Relaxed structures from a DFT study of CH2OH adsorbed on Ir(111) precovered with 3.1 acac per nm²

They can include metastable forms and reference structures, such as a clean host or a free molecule. Learned potentials proposed many of the starting structures, and made any amorphous part.

A slab (C26H38Ir150O11), relaxed in rev-vdW-DF2 with the first 100 atoms held:
225
Lattice="13.643 0 0 -6.8215 11.8152 0 0 0 30" pbc="T T F"
Ir 1.364 0.788 6
Ir 4.093 0.788 6
Ir 6.821 0.788 6
Ir 9.55 0.788 6
Ir 12.279 0.788 6
Ir 0 3.151 6
Ir 2.729 3.151 6
Ir 5.457 3.151 6
Ir 8.186 3.151 6
Ir 10.914 3.151 6
Ir -1.364 5.514 6
Ir 1.364 5.514 6
Ir 4.093 5.514 6
Ir 6.822 5.514 6
Ir 9.55 5.514 6
Ir -2.729 7.877 6
Ir 0 7.877 6
Ir 2.729 7.877 6
Ir 5.457 7.877 6
Ir 8.186 7.877 6
Ir -4.093 10.24 6
Ir -1.364 10.24 6
Ir 1.364 10.24 6
Ir 4.093 10.24 6
Ir 6.822 10.24 6
Ir 0 0 8.228
Ir 2.729 0 8.228
Ir 5.457 0 8.228
Ir 8.186 0 8.228
Ir 10.914 0 8.228
Ir -1.364 2.363 8.228
Ir 1.364 2.363 8.228
Ir 4.093 2.363 8.228
Ir 6.822 2.363 8.228
Ir 9.55 2.363 8.228
Ir -2.729 4.726 8.228
Ir 0 4.726 8.228
Ir 2.729 4.726 8.228
Ir 5.457 4.726 8.228
Ir 8.186 4.726 8.228
Ir -4.093 7.089 8.228
Ir -1.364 7.089 8.228
Ir 1.364 7.089 8.228
Ir 4.093 7.089 8.228
Ir 6.821 7.089 8.228
Ir -5.457 9.452 8.228
Ir -2.729 9.452 8.228
Ir 0 9.452 8.228
Ir 2.729 9.452 8.228
Ir 5.457 9.452 8.228
Ir 0 1.575 10.456
Ir 2.729 1.575 10.456
Ir 5.457 1.575 10.456
Ir 8.186 1.575 10.456
Ir 10.914 1.575 10.456
Ir -1.364 3.938 10.456
Ir 1.364 3.938 10.456
Ir 4.093 3.938 10.456
Ir 6.822 3.938 10.456
Ir 9.55 3.938 10.456
Ir -2.729 6.301 10.456
Ir 0 6.301 10.456
Ir 2.729 6.301 10.456
Ir 5.457 6.301 10.456
Ir 8.186 6.301 10.456
Ir -4.093 8.665 10.456
Ir -1.364 8.665 10.456
Ir 1.364 8.665 10.456
Ir 4.093 8.665 10.456
Ir 6.821 8.665 10.456
Ir -5.457 11.027 10.456
Ir -2.729 11.027 10.456
Ir 0 11.027 10.456
Ir 2.729 11.027 10.456
Ir 5.457 11.027 10.456
Ir 1.364 0.788 12.684
Ir 4.093 0.788 12.684
Ir 6.821 0.788 12.684
Ir 9.55 0.788 12.684
Ir 12.279 0.788 12.684
Ir 0 3.151 12.684
Ir 2.729 3.151 12.684
Ir 5.457 3.151 12.684
Ir 8.186 3.151 12.684
Ir 10.914 3.151 12.684
Ir -1.364 5.514 12.684
Ir 1.364 5.514 12.684
Ir 4.093 5.514 12.684
Ir 6.822 5.514 12.684
Ir 9.55 5.514 12.684
Ir -2.729 7.877 12.684
Ir 0 7.877 12.684
Ir 2.729 7.877 12.684
Ir 5.457 7.877 12.684
Ir 8.186 7.877 12.684
Ir -4.093 10.24 12.684
Ir -1.364 10.24 12.684
Ir 1.364 10.24 12.684
Ir 4.093 10.24 12.684
Ir 6.822 10.24 12.684
Ir 0.004 0.007 14.9
Ir 2.725 0.012 14.919
Ir 5.465 0.002 14.899
Ir 8.192 0.001 14.902
Ir 1.362 2.364 14.898
Ir 4.1 2.363 14.913
Ir 6.826 2.379 14.933
Ir 9.538 2.362 14.94
Ir 12.274 2.361 14.904
Ir -0.027 4.722 14.924
Ir 5.466 4.737 14.905
Ir 8.189 4.721 14.932
Ir 10.909 4.724 14.901
Ir 2.727 4.761 14.918
Ir -1.369 7.103 14.93
Ir 1.331 7.082 14.945
Ir 4.08 7.101 14.934
Ir 6.823 7.079 14.902
Ir 9.547 7.08 14.893
Ir -0.008 9.448 14.901
Ir 2.713 9.444 14.901
Ir 5.445 9.444 14.879
Ir -5.447 9.467 14.904
Ir -2.71 9.464 14.915
Ir 4.069 11.806 14.89
Ir 4.078 3.941 17.049
Ir -4.089 8.653 17.041
Ir 6.849 8.687 17.047
Ir 0.024 11.02 17.031
Ir 5.466 11.022 17.031
Ir 10.915 1.516 17.057
Ir 2.741 1.61 17.085
Ir 8.198 1.555 17.143
Ir -1.347 3.849 17.086
Ir 6.841 3.945 17.131
Ir 1.382 3.957 17.053
Ir -2.737 6.317 17.112
Ir -0.036 6.273 17.133
Ir 5.461 6.297 17.125
Ir 8.21 6.304 17.093
Ir 1.345 8.675 17.115
Ir 4.169 8.686 17.076
Ir -5.457 10.994 17.122
Ir -2.715 11.041 17.092
Ir 0.008 1.543 17.154
Ir 5.459 1.563 17.158
Ir 9.607 3.945 17.201
Ir 2.72 6.299 17.151
Ir -1.374 8.695 17.216
Ir 2.746 10.97 17.233
O -1.858 3.609 19.052
C 10.572 4.295 19.132
C -2.738 5.806 19.142
O 4.138 9.189 19.064
C 2.965 9.927 19.143
O 7.899 1.501 19.249
O 2.547 1.943 19.24
O -0.319 6.098 19.248
O 8.085 6.572 19.222
C 1.766 8.934 19.152
O -2.822 11.313 19.17
C 0.186 1.429 19.283
C 5.48 1.397 19.258
O 6.51 4.121 19.335
C 5.689 6.391 19.267
O 2.572 6.641 19.28
C -1.392 8.93 19.326
O -5.637 11.045 19.275
C 1.357 2.311 19.534
H -0.988 9.941 19.525
H 5.016 2.36 19.561
C 6.966 7.077 19.552
H -0.712 1.864 19.743
C 5.698 5 19.738
H -3.512 6.375 19.672
H 4.854 6.957 19.691
H 0.94 9.42 19.691
H -3.227 9.451 19.695
C 0.483 0.096 19.846
C -1.431 5.989 19.823
C 2.125 7.67 19.842
H -0.695 8.205 19.751
C 4.552 0.376 19.864
C 6.842 1.452 19.904
O -2.625 8.741 20.001
H 1.844 4.329 20.106
H 3.777 11.683 20.104
H 9.608 2.689 20.162
C 9.73 3.773 20.277
H 8.741 4.25 20.287
H 6.082 8.869 20.326
C 3.018 10.91 20.301
C 1.178 3.513 20.415
H 0.136 3.849 20.395
H 7.886 8.799 20.426
H 2.053 11.412 20.433
C 6.955 8.227 20.513
H 3.794 5.154 20.695
C 4.769 4.682 20.88
H 4.637 3.603 21.024
H 10.23 3.964 21.246
H 3.28 10.381 21.24
H 5.745 11.344 21.174
C 6.811 11.622 21.236
C 4.155 0.36 21.317
C -1.422 6.071 21.322
C 2.041 7.627 21.344
C 7.024 1.487 21.4
H -3.693 11.791 21.388
H 1.438 3.218 21.453
H 6.871 7.823 21.542
H 8.03 1.855 21.631
H -1.977 6.979 21.61
H -0.398 6.111 21.712
H 2.05 6.593 21.714
H 1.148 8.156 21.705
H 2.922 8.157 21.749
H 7.362 10.788 21.688
H 6.922 0.472 21.818
H 4.213 1.353 21.779
H 5.182 5.12 21.806
H -1.956 5.213 21.756
H 0.053 0.704 21.871
H 6.274 2.125 21.886
H -2.017 11.485 21.88

A slab (C26H38Ir150O11), relaxed in rev-vdW-DF2 with the first 100 atoms held:
225
Lattice="13.643 0 0 -6.8215 11.8152 0 0 0 30" pbc="T T F"
Ir 1.364 0.788 6
Ir 4.093 0.788 6
Ir 6.821 0.788 6
Ir 9.55 0.788 6
Ir 12.279 0.788 6
Ir 0 3.151 6
Ir 2.729 3.151 6
Ir 5.457 3.151 6
Ir 8.186 3.151 6
Ir 10.914 3.151 6
Ir -1.364 5.514 6
Ir 1.364 5.514 6
Ir 4.093 5.514 6
Ir 6.822 5.514 6
Ir 9.55 5.514 6
Ir -2.729 7.877 6
Ir 0 7.877 6
Ir 2.729 7.877 6
Ir 5.457 7.877 6
Ir 8.186 7.877 6
Ir -4.093 10.24 6
Ir -1.364 10.24 6
Ir 1.364 10.24 6
Ir 4.093 10.24 6
Ir 6.822 10.24 6
Ir 0 0 8.228
Ir 2.729 0 8.228
Ir 5.457 0 8.228
Ir 8.186 0 8.228
Ir 10.914 0 8.228
Ir -1.364 2.363 8.228
Ir 1.364 2.363 8.228
Ir 4.093 2.363 8.228
Ir 6.822 2.363 8.228
Ir 9.55 2.363 8.228
Ir -2.729 4.726 8.228
Ir 0 4.726 8.228
Ir 2.729 4.726 8.228
Ir 5.457 4.726 8.228
Ir 8.186 4.726 8.228
Ir -4.093 7.089 8.228
Ir -1.364 7.089 8.228
Ir 1.364 7.089 8.228
Ir 4.093 7.089 8.228
Ir 6.821 7.089 8.228
Ir -5.457 9.452 8.228
Ir -2.729 9.452 8.228
Ir 0 9.452 8.228
Ir 2.729 9.452 8.228
Ir 5.457 9.452 8.228
Ir 0 1.575 10.456
Ir 2.729 1.575 10.456
Ir 5.457 1.575 10.456
Ir 8.186 1.575 10.456
Ir 10.914 1.575 10.456
Ir -1.364 3.938 10.456
Ir 1.364 3.938 10.456
Ir 4.093 3.938 10.456
Ir 6.822 3.938 10.456
Ir 9.55 3.938 10.456
Ir -2.729 6.301 10.456
Ir 0 6.301 10.456
Ir 2.729 6.301 10.456
Ir 5.457 6.301 10.456
Ir 8.186 6.301 10.456
Ir -4.093 8.665 10.456
Ir -1.364 8.665 10.456
Ir 1.364 8.665 10.456
Ir 4.093 8.665 10.456
Ir 6.821 8.665 10.456
Ir -5.457 11.027 10.456
Ir -2.729 11.027 10.456
Ir 0 11.027 10.456
Ir 2.729 11.027 10.456
Ir 5.457 11.027 10.456
Ir 1.364 0.788 12.684
Ir 4.093 0.788 12.684
Ir 6.821 0.788 12.684
Ir 9.55 0.788 12.684
Ir 12.279 0.788 12.684
Ir 0 3.151 12.684
Ir 2.729 3.151 12.684
Ir 5.457 3.151 12.684
Ir 8.186 3.151 12.684
Ir 10.914 3.151 12.684
Ir -1.364 5.514 12.684
Ir 1.364 5.514 12.684
Ir 4.093 5.514 12.684
Ir 6.822 5.514 12.684
Ir 9.55 5.514 12.684
Ir -2.729 7.877 12.684
Ir 0 7.877 12.684
Ir 2.729 7.877 12.684
Ir 5.457 7.877 12.684
Ir 8.186 7.877 12.684
Ir -4.093 10.24 12.684
Ir -1.364 10.24 12.684
Ir 1.364 10.24 12.684
Ir 4.093 10.24 12.684
Ir 6.822 10.24 12.684
Ir 2.717 0.008 14.912
Ir 5.471 0.007 14.913
Ir 8.188 0.011 14.927
Ir 1.374 2.346 14.909
Ir -1.359 2.372 14.874
Ir 4.1 2.367 14.89
Ir 6.823 2.361 14.917
Ir 9.564 2.361 14.88
Ir -2.713 4.723 14.921
Ir 0.004 4.725 14.9
Ir 2.731 4.717 14.916
Ir 5.462 4.719 14.882
Ir 8.199 4.713 14.915
Ir -4.087 7.09 14.892
Ir -1.365 7.083 14.941
Ir 1.347 7.093 14.95
Ir 4.051 7.093 14.927
Ir 6.819 7.102 14.895
Ir -2.73 9.443 14.906
Ir 5.434 9.449 14.947
Ir 8.172 9.449 14.926
Ir -0.003 9.46 14.94
Ir 2.716 9.464 14.896
Ir 4.099 11.806 14.921
Ir 6.815 11.801 14.911
Ir -0.027 1.583 17.048
Ir 10.96 1.58 17.048
Ir 5.467 6.31 17.031
Ir 8.153 6.292 17.038
Ir -2.727 11.036 17.029
Ir 2.716 1.549 17.104
Ir 8.183 1.586 17.076
Ir 1.361 3.899 17.074
Ir 4.125 3.969 17.114
Ir 6.838 3.959 17.071
Ir -2.771 6.276 17.104
Ir -0.045 6.327 17.105
Ir 2.7 6.262 17.118
Ir -4.09 8.65 17.138
Ir 4.067 8.625 17.107
Ir 6.82 8.634 17.129
Ir -1.368 8.665 17.125
Ir -5.433 11.016 17.097
Ir -0.03 11.041 17.13
Ir 2.73 11.07 17.134
Ir 5.409 1.574 17.195
Ir -1.32 3.933 17.232
Ir 9.566 3.895 17.171
Ir 1.402 8.697 17.186
Ir 5.467 11.04 17.18
O 3.223 1.452 19.061
C 9.416 3.214 19.141
C 0.999 4.043 19.117
O -0.373 5.97 19.073
O 3.579 8.579 19.083
C 2.281 9.072 19.138
C 4.515 1.975 19.151
O 8.432 2.119 19.214
C 4.375 3.488 19.196
C -0.457 4.585 19.154
O 2.497 5.951 19.217
O -3.19 6.267 19.223
O -1.548 8.887 19.247
C 2.414 10.634 19.172
O -5.488 11.182 19.205
O 0.113 11.216 19.238
H 7.564 2.601 19.345
O 6.706 3.995 19.253
C -3.946 8.556 19.262
O 6.516 8.674 19.266
C 5.755 10.967 19.312
H 10.352 2.776 19.503
C 5.482 4.335 19.526
H 1.073 3.066 19.617
H 3.461 3.755 19.737
C -3.965 7.135 19.703
H -4.778 9.094 19.731
C -6.582 11.57 19.708
H 9.069 4.02 19.802
C 1.857 5.045 19.803
C -2.663 9.103 19.777
C 5.86 9.574 19.85
H 3.299 10.877 19.774
C 1.233 11.194 19.808
H 4.963 11.515 19.839
H 6.133 6.301 20.024
H 1.173 7.449 20.071
H 4.366 6.085 20.176
H 5.274 0.343 20.344
H -2.27 4.585 20.319
C 5.339 5.602 20.316
C 1.48 8.472 20.287
C 5.16 1.426 20.41
H -1.352 3.046 20.376
C -1.271 4.141 20.355
H 0.555 9.036 20.46
H 6.143 1.873 20.601
H 1.241 1.258 20.848
C 0.333 0.643 20.915
H 8.653 5.689 20.934
C 8.84 6.77 20.896
H 7.889 7.317 20.867
H -3.297 10.803 20.863
H -0.562 1.267 21.029
C -2.718 9.882 21.056
H 2.096 8.48 21.209
C 1.322 11.619 21.246
H 8.786 0.697 21.305
H 4.499 1.674 21.264
H -0.784 4.472 21.291
C 1.888 5.071 21.309
C 5.411 9.29 21.257
H 5.474 5.348 21.386
H 5.128 8.236 21.355
H -1.712 10.14 21.407
H 4.567 9.93 21.546
H 7.16 0.04 21.666
H 1.817 4.058 21.728
H 1.008 5.643 21.651
H 2.786 5.581 21.679
H 0.412 0.012 21.821
H 9.374 7.069 21.816
H -3.26 9.317 21.832
H 1.801 10.824 21.838
H 6.248 9.496 21.951

A slab (C26H38Ir150O11), relaxed in rev-vdW-DF2 with the first 100 atoms held:
225
Lattice="13.643 0 0 -6.8215 11.8152 0 0 0 30" pbc="T T F"
Ir 1.364 0.788 6
Ir 4.093 0.788 6
Ir 6.821 0.788 6
Ir 9.55 0.788 6
Ir 12.279 0.788 6
Ir 0 3.151 6
Ir 2.729 3.151 6
Ir 5.457 3.151 6
Ir 8.186 3.151 6
Ir 10.914 3.151 6
Ir -1.364 5.514 6
Ir 1.364 5.514 6
Ir 4.093 5.514 6
Ir 6.822 5.514 6
Ir 9.55 5.514 6
Ir -2.729 7.877 6
Ir 0 7.877 6
Ir 2.729 7.877 6
Ir 5.457 7.877 6
Ir 8.186 7.877 6
Ir -4.093 10.24 6
Ir -1.364 10.24 6
Ir 1.364 10.24 6
Ir 4.093 10.24 6
Ir 6.822 10.24 6
Ir 0 0 8.228
Ir 2.729 0 8.228
Ir 5.457 0 8.228
Ir 8.186 0 8.228
Ir 10.914 0 8.228
Ir -1.364 2.363 8.228
Ir 1.364 2.363 8.228
Ir 4.093 2.363 8.228
Ir 6.822 2.363 8.228
Ir 9.55 2.363 8.228
Ir -2.729 4.726 8.228
Ir 0 4.726 8.228
Ir 2.729 4.726 8.228
Ir 5.457 4.726 8.228
Ir 8.186 4.726 8.228
Ir -4.093 7.089 8.228
Ir -1.364 7.089 8.228
Ir 1.364 7.089 8.228
Ir 4.093 7.089 8.228
Ir 6.821 7.089 8.228
Ir -5.457 9.452 8.228
Ir -2.729 9.452 8.228
Ir 0 9.452 8.228
Ir 2.729 9.452 8.228
Ir 5.457 9.452 8.228
Ir 0 1.575 10.456
Ir 2.729 1.575 10.456
Ir 5.457 1.575 10.456
Ir 8.186 1.575 10.456
Ir 10.914 1.575 10.456
Ir -1.364 3.938 10.456
Ir 1.364 3.938 10.456
Ir 4.093 3.938 10.456
Ir 6.822 3.938 10.456
Ir 9.55 3.938 10.456
Ir -2.729 6.301 10.456
Ir 0 6.301 10.456
Ir 2.729 6.301 10.456
Ir 5.457 6.301 10.456
Ir 8.186 6.301 10.456
Ir -4.093 8.665 10.456
Ir -1.364 8.665 10.456
Ir 1.364 8.665 10.456
Ir 4.093 8.665 10.456
Ir 6.821 8.665 10.456
Ir -5.457 11.027 10.456
Ir -2.729 11.027 10.456
Ir 0 11.027 10.456
Ir 2.729 11.027 10.456
Ir 5.457 11.027 10.456
Ir 1.364 0.788 12.684
Ir 4.093 0.788 12.684
Ir 6.821 0.788 12.684
Ir 9.55 0.788 12.684
Ir 12.279 0.788 12.684
Ir 0 3.151 12.684
Ir 2.729 3.151 12.684
Ir 5.457 3.151 12.684
Ir 8.186 3.151 12.684
Ir 10.914 3.151 12.684
Ir -1.364 5.514 12.684
Ir 1.364 5.514 12.684
Ir 4.093 5.514 12.684
Ir 6.822 5.514 12.684
Ir 9.55 5.514 12.684
Ir -2.729 7.877 12.684
Ir 0 7.877 12.684
Ir 2.729 7.877 12.684
Ir 5.457 7.877 12.684
Ir 8.186 7.877 12.684
Ir -4.093 10.24 12.684
Ir -1.364 10.24 12.684
Ir 1.364 10.24 12.684
Ir 4.093 10.24 12.684
Ir 6.822 10.24 12.684
Ir 2.739 0.034 14.929
Ir 5.442 0.018 14.923
Ir 8.168 0.007 14.922
Ir 1.349 2.362 14.915
Ir 4.105 2.371 14.938
Ir 6.819 2.371 14.899
Ir 9.524 2.362 14.936
Ir 12.263 2.353 14.896
Ir -0.032 4.716 14.887
Ir 2.725 4.726 14.886
Ir 5.444 4.743 14.912
Ir 8.187 4.742 14.916
Ir 10.896 4.7 14.92
Ir -4.088 7.102 14.901
Ir -1.373 7.102 14.9
Ir 1.36 7.082 14.891
Ir 4.095 7.075 14.905
Ir 6.835 7.102 14.889
Ir 2.709 9.444 14.922
Ir -5.441 9.462 14.933
Ir -2.723 9.471 14.949
Ir -0.014 9.451 14.891
Ir 5.468 9.472 14.925
Ir 4.068 11.792 14.937
Ir 0.006 0.004 14.965
Ir 1.336 3.974 17.047
Ir -0.036 6.268 17.037
Ir 4.086 8.656 17.045
Ir 8.179 1.525 17.11
Ir 0.027 1.601 17.117
Ir 2.742 1.641 17.106
Ir 10.901 1.557 17.078
Ir 4.142 3.958 17.085
Ir 6.832 3.96 17.061
Ir 9.539 3.965 17.12
Ir -2.693 6.277 17.065
Ir 5.446 6.336 17.075
Ir 8.214 6.331 17.117
Ir -4.049 8.648 17.123
Ir 1.396 8.553 17.074
Ir -5.456 11.018 17.108
Ir -0.035 10.996 17.083
Ir 2.683 10.974 17.124
Ir 5.434 11.013 17.135
Ir 5.51 1.604 17.228
Ir -1.393 3.885 17.249
Ir 2.73 6.241 17.184
Ir -1.312 8.644 17.224
Ir 6.807 8.656 17.174
Ir -2.757 11.049 17.183
O 5.58 6.859 19.026
O 0.963 8.362 19.031
O 7.708 1.448 19.123
C 11.176 1.719 19.127
O -0.142 2.092 19.145
C 6.811 3.631 19.107
C 1.639 4.235 19.087
O 3.998 4.392 19.058
C 2.862 5.167 19.145
C 6.647 7.728 19.111
C -0.025 10.522 19.121
O 2.48 1.955 19.233
C 6.482 2.117 19.172
C -1.351 2.801 19.174
O 9.214 3.964 19.232
C 7.919 6.813 19.157
O -3.981 8.415 19.222
C -0.26 8.994 19.151
O 2.381 10.946 19.231
C -3.372 11.119 19.173
O 5.321 11.304 19.227
O -4.853 11.131 19.26
H 1.746 0.26 19.453
H 0.792 4.753 19.548
H 10.259 2.066 19.625
H 6.012 4.229 19.577
H -0.855 11.015 19.636
H 3.794 0.214 19.664
H 7.616 5.934 19.744
H -3.057 10.22 19.704
C 11.662 0.485 19.806
C 1.883 2.937 19.769
C 8.107 3.831 19.806
C 9.035 7.482 19.791
C 1.258 10.89 19.791
H 3.749 6.812 20.218
H -1.193 7.35 20.177
H 5.496 9.177 20.196
H 4.684 2.321 20.32
H 11.134 4.179 20.328
H -0.786 4.592 20.323
C 2.883 6.144 20.304
H 1.961 6.741 20.315
C -0.996 8.419 20.348
C 6.461 8.665 20.29
H 7.254 9.425 20.338
C 5.633 1.772 20.383
C -1.498 3.759 20.352
H 5.426 0.701 20.464
H -1.948 8.928 20.529
H -3.458 6.312 21.14
C 9.452 7.137 21.191
H 6.453 8.074 21.227
H -0.361 8.516 21.249
C 11.665 0.432 21.31
H 6.146 2.073 21.314
C 1.735 2.851 21.262
H -1.363 3.216 21.308
C 8.149 3.787 21.311
H 2.968 5.58 21.254
C 1.268 11.017 21.29
H 1.548 1.815 21.577
H 8.142 2.725 21.613
H 0.947 3.514 21.636
H 2.018 11.751 21.608
H 12.637 0.823 21.656
H 10.877 1.064 21.74
H 2.694 3.176 21.703
H 9.07 4.244 21.692
H -3.703 7.993 21.674
H 1.551 10.034 21.706
H 4.746 11.211 21.66
H 0.281 11.287 21.683
H 7.266 4.266 21.754
H 8.597 6.797 21.788

A slab (C26H38Ir150O11), relaxed in rev-vdW-DF2 with the first 100 atoms held:
225
Lattice="13.643 0 0 -6.8215 11.8152 0 0 0 30" pbc="T T F"
Ir 1.364 0.788 6
Ir 4.093 0.788 6
Ir 6.821 0.788 6
Ir 9.55 0.788 6
Ir 12.279 0.788 6
Ir 0 3.151 6
Ir 2.729 3.151 6
Ir 5.457 3.151 6
Ir 8.186 3.151 6
Ir 10.914 3.151 6
Ir -1.364 5.514 6
Ir 1.364 5.514 6
Ir 4.093 5.514 6
Ir 6.822 5.514 6
Ir 9.55 5.514 6
Ir -2.729 7.877 6
Ir 0 7.877 6
Ir 2.729 7.877 6
Ir 5.457 7.877 6
Ir 8.186 7.877 6
Ir -4.093 10.24 6
Ir -1.364 10.24 6
Ir 1.364 10.24 6
Ir 4.093 10.24 6
Ir 6.822 10.24 6
Ir 0 0 8.228
Ir 2.729 0 8.228
Ir 5.457 0 8.228
Ir 8.186 0 8.228
Ir 10.914 0 8.228
Ir -1.364 2.363 8.228
Ir 1.364 2.363 8.228
Ir 4.093 2.363 8.228
Ir 6.822 2.363 8.228
Ir 9.55 2.363 8.228
Ir -2.729 4.726 8.228
Ir 0 4.726 8.228
Ir 2.729 4.726 8.228
Ir 5.457 4.726 8.228
Ir 8.186 4.726 8.228
Ir -4.093 7.089 8.228
Ir -1.364 7.089 8.228
Ir 1.364 7.089 8.228
Ir 4.093 7.089 8.228
Ir 6.821 7.089 8.228
Ir -5.457 9.452 8.228
Ir -2.729 9.452 8.228
Ir 0 9.452 8.228
Ir 2.729 9.452 8.228
Ir 5.457 9.452 8.228
Ir 0 1.575 10.456
Ir 2.729 1.575 10.456
Ir 5.457 1.575 10.456
Ir 8.186 1.575 10.456
Ir 10.914 1.575 10.456
Ir -1.364 3.938 10.456
Ir 1.364 3.938 10.456
Ir 4.093 3.938 10.456
Ir 6.822 3.938 10.456
Ir 9.55 3.938 10.456
Ir -2.729 6.301 10.456
Ir 0 6.301 10.456
Ir 2.729 6.301 10.456
Ir 5.457 6.301 10.456
Ir 8.186 6.301 10.456
Ir -4.093 8.665 10.456
Ir -1.364 8.665 10.456
Ir 1.364 8.665 10.456
Ir 4.093 8.665 10.456
Ir 6.821 8.665 10.456
Ir -5.457 11.027 10.456
Ir -2.729 11.027 10.456
Ir 0 11.027 10.456
Ir 2.729 11.027 10.456
Ir 5.457 11.027 10.456
Ir 1.364 0.788 12.684
Ir 4.093 0.788 12.684
Ir 6.821 0.788 12.684
Ir 9.55 0.788 12.684
Ir 12.279 0.788 12.684
Ir 0 3.151 12.684
Ir 2.729 3.151 12.684
Ir 5.457 3.151 12.684
Ir 8.186 3.151 12.684
Ir 10.914 3.151 12.684
Ir -1.364 5.514 12.684
Ir 1.364 5.514 12.684
Ir 4.093 5.514 12.684
Ir 6.822 5.514 12.684
Ir 9.55 5.514 12.684
Ir -2.729 7.877 12.684
Ir 0 7.877 12.684
Ir 2.729 7.877 12.684
Ir 5.457 7.877 12.684
Ir 8.186 7.877 12.684
Ir -4.093 10.24 12.684
Ir -1.364 10.24 12.684
Ir 1.364 10.24 12.684
Ir 4.093 10.24 12.684
Ir 6.822 10.24 12.684
Ir -0.001 0.001 14.898
Ir 2.727 0.009 14.943
Ir 5.464 0.005 14.912
Ir 8.192 0.003 14.918
Ir 10.894 0.006 14.931
Ir 1.358 2.368 14.889
Ir 4.092 2.364 14.898
Ir 6.824 2.39 14.947
Ir 12.261 2.371 14.927
Ir -0.007 4.713 14.904
Ir 2.714 4.748 14.926
Ir 5.459 4.732 14.898
Ir 8.189 4.731 14.948
Ir 10.908 4.713 14.9
Ir -1.364 7.102 14.882
Ir 1.366 7.091 14.892
Ir 4.083 7.103 14.928
Ir 6.822 7.094 14.897
Ir 9.537 7.096 14.878
Ir -0.009 9.45 14.892
Ir 5.456 9.446 14.893
Ir -5.468 9.481 14.933
Ir -2.715 9.471 14.923
Ir 2.722 9.452 14.9
Ir 9.539 2.355 14.952
Ir 4.095 3.951 17.031
Ir -2.716 6.335 17.025
Ir 0 6.275 17.036
Ir -4.063 8.671 17.043
Ir 0.011 10.996 17.046
Ir 5.481 11.003 17.039
Ir 8.161 1.545 17.135
Ir 10.92 1.538 17.136
Ir -0.013 1.571 17.084
Ir 2.767 1.607 17.055
Ir -1.343 3.969 17.114
Ir 6.816 3.972 17.146
Ir 2.71 6.293 17.148
Ir 5.449 6.296 17.084
Ir 8.264 6.326 17.084
Ir 1.335 8.65 17.093
Ir 4.161 8.678 17.066
Ir -2.694 11.015 17.123
Ir 5.46 1.571 17.15
Ir 1.366 3.904 17.225
Ir 9.58 3.925 17.164
Ir -1.349 8.636 17.237
Ir 6.859 8.62 17.22
Ir -5.472 11.024 17.155
Ir 2.73 10.952 17.233
O 2.703 2.112 19.029
O 4.081 9.094 19.043
C 0.315 1.85 19.133
C 1.522 2.828 19.142
C 5.775 6.582 19.136
O 8.163 6.777 19.07
C 7.009 7.53 19.149
C 1.701 8.893 19.139
C 2.926 9.843 19.147
C 5.446 1.46 19.263
O 7.866 1.484 19.29
O 10.829 1.649 19.253
C 9.776 3.83 19.279
O 6.599 4.298 19.297
O -1.536 4.45 19.274
O 2.55 6.621 19.279
C -1.452 8.298 19.324
O -2.816 11.346 19.266
O -5.661 11.387 19.277
H -2.477 7.938 19.501
H -0.536 2.348 19.618
H 5.193 2.501 19.566
H 4.929 7.102 19.607
H -0.737 7.497 19.575
H 0.86 9.395 19.635
C -2.712 4.697 19.679
C 0.57 0.554 19.795
H 8.865 4.197 19.773
C 6.016 5.295 19.806
C 2.013 7.619 19.822
C 4.396 0.562 19.865
C 6.793 1.264 19.893
C 10.203 2.532 19.879
H -1.873 10.045 20.008
H 2.419 4.458 20.22
H 7.937 9.153 20.217
O -1.176 9.385 20.201
H 3.917 11.386 20.242
C 1.561 3.781 20.322
C 7.059 8.501 20.314
H 6.148 9.115 20.341
C 3.017 10.766 20.34
H 0.641 4.38 20.365
H 2.141 11.418 20.39
H 9.898 6.385 20.461
C -2.935 5.701 20.768
H -2.019 6.255 20.997
H 12.608 0.325 21.157
C 0.066 0.374 21.203
H 2.782 0.502 21.243
C 5.522 5.138 21.219
H 4.419 5.182 21.205
C 3.847 0.754 21.255
C 6.907 0.841 21.334
H 1.662 3.21 21.267
C 1.749 7.52 21.3
H 7.143 7.935 21.264
H 3.087 10.177 21.275
C 10.122 2.373 21.375
H -0.216 11.598 21.419
H 3.984 1.783 21.61
H 1.745 6.474 21.633
H 0.801 8.016 21.556
H -6.378 11.26 21.648
H 7.939 0.933 21.682
H 10.134 1.314 21.657
H 5.847 4.183 21.654
H 10.353 5.182 21.675
H 0.322 1.244 21.828
H 11.013 2.849 21.823
H 9.236 2.875 21.785
H 5.867 5.979 21.841
H 2.553 8.059 21.833
H 4.339 0.058 21.954
H 6.246 1.433 21.98
